Calculated properties

PBE0-D3(BJ)//ωB97X-D3(BJ) run on protolysis of CpIn by PH3 in the gas phase, giving In(PH2) and cyclopentadiene finished: molar reaction enthalpy ΔrH at T = 298 K = 97.7 kJ mol⁻¹
DD-r²SCAN run on anatase titanium dioxide, substitutional N impurity at the O site (N_O), net magnetization 1 μB (q = +4), 2 μB (q = +3), metastable geometry for q = +4 (remark: it has rearranged away from the named sites; one charge is never the lowest (negative U); one vibration describes it poorly; from an extrapolated curve; such barriers missed their lab check, and real ones can be far lower) finished: classical e⁻ capture barrier (CCD curve crossing, q_initial = +4) = 0.70 eV, Marcus activation energy for electron capture by the defect in charge state +4 = 0.17 eV
HSE06 run on θ-alumina, substitutional Mg impurity at the Al site (Mg_Al), charge +1, spin 1, on the Al site with 6 O at a mean 1.93 Å, about Cs symmetry, nucleus: O with 2 Al at 1.83 to 1.97 Å and 1 Mg at 2.11 Å, with the most spin, mean of 2 alike finished: isotropic part of the ¹⁷O hyperfine tensor = -25.2 MHz, anisotropic part b of the ¹⁷O hyperfine interaction (A∥ = a_iso + 2b) = -61.0 MHz, CQ(¹⁷O) = -13.8 MHz, quadrupolar asymmetry parameter ηQ = 0.31, Voronoi spin population of the atom = 0.807 electrons, s-projected spin magnetization within the atom's PAW sphere = 0.012 electrons
r²SCAN on HSE06 geometries run on Si2N2O (space group Cmc21), Al on Si's site next to N on O's site, charge 0, spin 1, about C1 symmetry, nucleus: Al with 4 N at 1.78 to 1.88 Å, part of the defect, 1.88 Å from the atom with the most spin (remark: the isotropic part lacks core polarization) finished: isotropic hyperfine parameter a for ²⁷Al = -22.1 MHz, b(²⁷Al) = (A∥ − A_iso)/2 = 0.81 MHz